| Compound | Space group | Case | Functional | Remark | ⁴³Ca Fermi contact coupling [MHz] | Anisotropic ⁴³Ca hyperfine constant b (A∥ = a + 2b) [MHz] |
|---|---|---|---|---|---|---|
| wurtzite gallium nitride | #186 | Ca–vacancy complex (Ca<sub>Ga</sub>–Va<sub>N</sub>), charge +1, spin 1/2, about Cs symmetry, nucleus: Ca with 3 N at 2.21 to 2.25 Å, part of the defect, 3.21 Å from the atom with the most spin | DFT-HSE06 | the isotropic part lacks core polarization | -40.8 | -5.34 |
| α-alumina | #167 | Ca–Cu complex (Ca<sub>Al</sub>–Cu<sub>i</sub>), charge +2, spin 1, about C1 symmetry, nucleus: Ca with 6 O at 2.05 to 2.33 Å, part of the defect, 3.88 Å from the atom with the most spin | r2SCAN on HSE06 geometries | the isotropic part lacks core polarization | -0.26 | -0.38 |